Calculations on Zr21Si6C6N22 (space group P-3m1, No. 164) with r²SCAN yield a G of 165 GPa and a Young's modulus of 407 GPa. Calculations on K2LaSb4O12Cl (space group R-3, No. 148) with r²SCAN+rVV10 yield a G of 25 GPa and a Young's modulus of 64 GPa. With r²SCAN, we obtain for Y5AgZnBi (space group Fmmm, No. 69) a G of 31 GPa and a Young's modulus of 79 GPa. Calculations on Ba2Fe2SiO7 (space group P21, No. 4) with r²SCAN+U yield a G of 37 GPa and a Young's modulus of 97 GPa. Calculations on Ba2Ga2Se5 (space group Pbca, No. 61) with r²SCAN+rVV10 yield a G of 20 GPa and a Young's modulus of 51 GPa. With r²SCAN, we obtain for Ba4Nb12O19 (space group I4/mmm, No. 139) a G of 105 GPa and a Young's modulus of 266 GPa. With r²SCAN+rVV10, we obtain for Cs3SeS4 (space group P1, No. 1) a G of 7 GPa and a Young's modulus of 18 GPa. With PBEsol, we obtain for RbNi2P4 (space group I4/mmm, No. 139) a G of 36 GPa and a Young's modulus of 98 GPa.